{"compound": "γ-Ge3N4", "space_group": "Fd-3m", "system": "(111)-plane biaxial strain: +2%, cell clamped out of plane", "method": "DFT-LDA", "calculated electronic band gap [eV]": 1.7}
{"compound": "trigonal GeSb4Te7", "system": "-1.2% (0001) biaxial strain", "method": "r2SCAN+rVV10", "perpendicular strain ε_⊥ along the (0001) normal [%]": 1.313}
{"compound": "ScCu2InO4", "space_group": "P-3m1", "system": "-3% (0001) biaxial strain", "method": "DFT-LDA", "average electron effective mass [m_e]": 0.46}
{"compound": "anatase-type ZrO2", "method": "GGA-PBEsol", "crystal density [g cm⁻³]": 4.840, "measured": "ZrO2 (baddeleyite, P21/c): density = 5.89 g/cm³ (specific gravity)"}